First-principles data

Ca4AsPO [I4mm], F on O's site; HSE06; trap level Et − Ev (1+/0): 2.03 eV; trap depth Ec − Et (1+/0): 0.00 eV
Ba2ZnMoO6 [Fm-3m], La on Ba's site; r2SCAN with HSE06 band edges (remark: further charges may be stable); trap level Et − Ev (1+/0): 3.05 eV; trap depth Ec − Et (1+/0): 0.58 eV